formula & space group & case & functional & result \\
\hline
ZrHf$_2$CN$_2$ & C2/m, #12 & substitutional hydrogen impurity at the nitrogen site, site fraction 1/10 & r2SCAN+rVV10 & density of states within about 0.4 eV of the Fermi level 0.269 states/eV per atom \\
AuLaGe & P$\bar{6}$m2, #187 & substitutional zinc impurity at the germanium site, site fraction 1/12 & DFT-r2SCAN & density of states within about 0.4 eV of the Fermi level 0.568 states/eV per atom \\
InTi$_4$CuSe$_8$ & I$\bar{4}$m2, #119 & neutral antisite copper on the selenium sublattice (next to 1 Cu and 3 Ti), simulation box of 28 atoms & mBEEF & density of states within about 0.4 eV of the Fermi level 0.328 states/eV per atom; spin polarisation near the Fermi level 63.84 %; net spin moment of the cell 7.7 μB; largest spin moment on one atom 1.043 μB \\
MnSbTe & - & neutral manganese monovacancy in a sheet, simulation box of 36 atoms & DFT-PBEsol & density of states within about 0.4 eV of the Fermi level 0.626 states/eV per atom; spin polarisation near the Fermi level -3.29 %; net spin moment of the cell 17.05 μB; largest spin moment on one atom 2.190 μB \\
Ta$_7$Se$_{12}$ & C2/m, #12 & substitutional phosphorus impurity at the selenium site (site 2 of 4), site fraction 1/24 & rVV10 & density of states within about 0.4 eV of the Fermi level 0.557 states/eV per atom \\
TiMo3 & Fm-3m & - & AM05 & density of states within about 0.4 eV of the Fermi level 0.790 states/eV per atom; energy of mixing from Mo and Ti in the Im-3m structure -140.7 meV/atom \\
ordered Ta$_{0.2}$Nb$_{0.8}$Mo & P4/mmm, #123 & neutral antisite tantalum on the molybdenum sublattice (site 3 of 3), simulation box of 40 atoms & DFT-PBEsol & density of states within about 0.4 eV of the Fermi level 0.734 states/eV per atom \\
Bi2Te3-type indium(III) telluride & - & substitutional tantalum impurity at the indium site, x_Ta = 12.5% & DFT-HSE06 & density of states within about 0.4 eV of the Fermi level 0.204 states/eV per atom \\
Fe$_7$B$_3$ & P6$_3$mc, #186 & neutral antisite boron on the iron sublattice (site 1 of 3), simulation box of 40 atoms & DFT-r2SCAN & density of states within about 0.4 eV of the Fermi level 0.460 states/eV per atom; spin polarisation near the Fermi level -36.50 %; net spin moment of the cell 61.87 μB; largest spin moment on one atom 2.631 μB \\
Ag6Cu5Al & Amm2 & neutral Cu vacancy (next to 4 Ag, 2 Al and 6 Cu), 36-atom cell & DFT-HSE06 & density of states within about 0.4 eV of the Fermi level 0.256 states/eV per atom \\
Ir$_7$V & Fm$\bar{3}$m, #225 & neutral vanadium monovacancy, simulation box of 32 atoms & DFT-PBEsol & density of states within about 0.4 eV of the Fermi level 0.853 states/eV per atom \\
ordered TiPtS$_{1.5}$Se$_{2.5}$ & Pm, #6 & - & DFT (LDA) & density of states within about 0.4 eV of the Fermi level 0.281 states/eV per atom \\
Al$_2$ZrSc$_9$ & P4/mmm, #123 & neutral antisite zirconium on the scandium sublattice (site 3 of 4), simulation box of 24 atoms & DFT-r2SCAN & density of states within about 0.4 eV of the Fermi level 1.216 states/eV per atom \\
La$_6$Sb$_3$As$_2$Te & C2/m, #12 & neutral lanthanum monovacancy (next to 3 As and 3 Sb), simulation box of 36 atoms & DFT-r2SCAN & density of states within about 0.4 eV of the Fermi level 0.197 states/eV per atom \\
HfZrNiGeSi & Cm & - & DFT-PBEsol & density of states within about 0.4 eV of the Fermi level 0.514 states/eV per atom; energy of mixing from Hf2NiGeSi and Zr2NiGeSi in the C2/m structure 0.618 meV/atom \\
Ga$_2$RuSc$_4$Mg & R$\bar{3}$m, #166 & neutral antisite gallium on the ruthenium sublattice, simulation box of 32 atoms & DFT-r2SCAN & density of states within about 0.4 eV of the Fermi level 0.402 states/eV per atom \\